Simulation summary

Compound & System & measured & Method & Onset of strong absorption (10 per μm) [eV] & Reflectance at 589 nm [%] & Refractive index at 589 nm & Extinction coefficient at 589 nm & Refractive index at 193 nm & Extinction coefficient at 193 nm \\
\hline
CuAu-ordered copper indium sulfide & (001) plane strained biaxially by +1.6%, remaining dimensions unchanged & unstrained CuInS2 (chalcopyrite, I-42d): refractive index = 2.6 & r2SCAN & 1.796 & 24.55 & 2.745 & 0.727 & 1.980 & 1.775 \\